Compound & Space group & Functional & Result \\
\hline
Ba4Pd2Cu & Cm & r²SCAN & mean Bader basin volume (Ba) 35.7 Å³; mean Bader basin volume (Pd) 37.0 Å³; mean Bader basin volume (Cu) 36.1 Å³ \\
ScMgZn11 & C2/m & r²SCAN & mean Bader basin volume (Sc) 13.1 Å³; mean Bader basin volume (Mg) 5.5 Å³; mean Bader basin volume (Zn) 16.3 Å³ \\
Y2GaP & Cmcm & r²SCAN & mean Bader basin volume (Y) 16.5 Å³; mean Bader basin volume (Ga) 28.7 Å³; mean Bader basin volume (P) 32.6 Å³ \\
Fe4Co2GeSi & P-4m2 & r²SCAN & mean Bader basin volume (Fe) 10.5 Å³; mean Bader basin volume (Co) 11.1 Å³; mean Bader basin volume (Ge) 13.2 Å³; mean Bader basin volume (Si) 11.9 Å³ \\
Sc4PtGa12 & Im-3m & r²SCAN & mean Bader basin volume (Sc) 11.8 Å³; mean Bader basin volume (Pt) 23.3 Å³; mean Bader basin volume (Ga) 18.2 Å³ \\
ZnBeSe2 & Pmn21 & r²SCAN & mean Bader basin volume (Zn) 14.2 Å³; mean Bader basin volume (Be) 2.4 Å³; mean Bader basin volume (Se) 31.3 Å³ \\
AgHgCdCl5 & C2/c & r2SCAN+rVV10 & mean Bader basin volume (Ag) 23.1 Å³; mean Bader basin volume (Hg) 24.2 Å³; mean Bader basin volume (Cd) 15.6 Å³; mean Bader basin volume (Cl) 30.4 Å³ \\
Sc2Fe5C4 & Fmmm & r²SCAN & mean Bader basin volume (Sc) 10.5 Å³; mean Bader basin volume (Fe) 10.2 Å³; mean Bader basin volume (C) 10.1 Å³ \\
NaAuThTe3 & Cmcm & r2SCAN+rVV10 & mean Bader basin volume (Na) 10.9 Å³; mean Bader basin volume (Au) 26.2 Å³; mean Bader basin volume (Th) 23.0 Å³; mean Bader basin volume (Te) 41.4 Å³ \\
K2S2O8 (potassium peroxodisulfate) & P-1 & r²SCAN & mean Bader basin volume (K) 19.9 Å³; mean Bader basin volume (S) 3.8 Å³; mean Bader basin volume (O) 16.8 Å³ \\
V11Fe & Immm & r²SCAN & mean Bader basin volume (V) 12.8 Å³; mean Bader basin volume (Fe) 15.9 Å³ \\
Mg3Au4Al2 & C2/m & r²SCAN & mean Bader basin volume (Mg) 6.0 Å³; mean Bader basin volume (Au) 31.2 Å³; mean Bader basin volume (Al) 8.7 Å³ \\
ZrP2 (zirconium diphosphide) & Pnma & r²SCAN & mean Bader basin volume (Zr) 12.6 Å³; mean Bader basin volume (P) 18.9 Å³ \\
Ba5AgSi2 & I4/mcm & r²SCAN & mean Bader basin volume (Ba) 36.1 Å³; mean Bader basin volume (Ag) 54.2 Å³; mean Bader basin volume (Si) 39.2 Å³ \\
CeBC & P212121 & r²SCAN & mean Bader basin volume (Ce) 19.4 Å³; mean Bader basin volume (B) 7.6 Å³; mean Bader basin volume (C) 16.0 Å³ \\
K3CrRh2Se6 & C2/m & r²SCAN & mean Bader basin volume (K) 20.8 Å³; mean Bader basin volume (Cr) 11.2 Å³; mean Bader basin volume (Rh) 16.2 Å³; mean Bader basin volume (Se) 28.5 Å³ \\